At the DFT-PBE level, CoSO4 in Cmcm, orthorhombic (P = 4.5 GPa) (remark: without LO-TO splitting) shows a top zone-centre optical mode of 1159 cm-1.
At the MACE-MPA-0 (machine-learned potential) level, SnSiO4 in Cmmm, orthorhombic (remark: without LO-TO splitting) shows a top zone-centre optical mode of 816 cm-1.
At the DFT-PBEsol level, VC in Fm-3m (on the lattice of TiC) (remark: without LO-TO splitting) shows a top zone-centre optical mode of 432 cm-1.
According to DFT-PBEsol, a sheet of Sn2CO2 (biaxial in-plane strain ε = +3%) (remark: without LO-TO splitting) has a top zone-centre optical mode of 641 cm-1.